With r2SCAN+rVV10, we obtain for trigonal CaGe<sub>2</sub>As<sub>2</sub>S<sub>2</sub> [P-3m1] a density ρ of 3.92 g cm⁻³, an E<sub>compound</sub> − E<sub>competing</sub> phases of 67 meV/atom and a cohesive energy per atom of 4.00 eV atom⁻¹.
With rev-vdW-DF2, we obtain for AgSeF5 [Fmm2] a density ρ of 3.65 g cm⁻³ and an E<sub>compound</sub> − E<sub>competing</sub> phases of 74 meV/atom.
Calculations on orthorhombic Ir<sub>2</sub>Te<sub>3</sub> [Pbcn] with r2SCAN yield a density ρ of 11.33 g cm⁻³, an E<sub>compound</sub> − E<sub>competing</sub> phases of 48 meV/atom, a cohesive energy per atom of 4.47 eV atom⁻¹ and a total density of states (TDOS) at E<sub>F</sub> of 0.07 per eV per atom.
Calculations on tetragonal ordered Mg<sub>0.5</sub>Zn<sub>0.5</sub>O [P4/mmm] with r2SCAN yield a density ρ of 5.30 g cm⁻³, an E<sub>compound</sub> − E<sub>competing</sub> phases of 47 meV/atom and a cohesive energy per atom of 4.47 eV atom⁻¹.
With PBEsol, we obtain for LaSi [Cmcm] a density ρ of 5.61 g cm⁻³ and a total density of states (TDOS) at E<sub>F</sub> of 0.80 per eV per atom. When LaSi (Pnma) is measured, the density is 5.43 g/cm³ (X-ray).
Calculations on NiPtInSb [P3m1] with r2SCAN yield a density ρ of 10.89 g cm⁻³, an E<sub>compound</sub> − E<sub>competing</sub> phases of 21 meV/atom, a cohesive energy per atom of 4.24 eV atom⁻¹ and a total density of states (TDOS) at E<sub>F</sub> of 0.43 per eV per atom.
Calculations on monoclinic RbAuBr<sub>2</sub>Cl [C2/m] with r2SCAN+rVV10 yield a density ρ of 5.13 g cm⁻³, an E<sub>compound</sub> − E<sub>competing</sub> phases of -6 meV/atom and a cohesive energy per atom of 2.85 eV atom⁻¹.
Calculations on NiAlSi [F-43m] with r2SCAN yield a density ρ of 4.59 g cm⁻³, a cohesive energy per atom of 4.83 eV atom⁻¹ and a total density of states (TDOS) at E<sub>F</sub> of 0.33 per eV per atom.